Computed values

Compound & Symmetry & Functional & Electron band mass [mₑ] \\
\hline
rocksalt LiCl & Fm$\bar{3}$m & r²SCAN & 0.48 \\
monoclinic RbLiCu$_2$(SO$_4$)$_2$(OH)·H$_2$O & Cm & r²SCAN & 12.00 \\
orthorhombic YWN$_3$ & Pmc2$_1$ & r²SCAN & 0.76 \\
monoclinic Cs$_3$La$_2$NpS$_6$ & C2/m & r2SCAN+rVV10 & 0.56 \\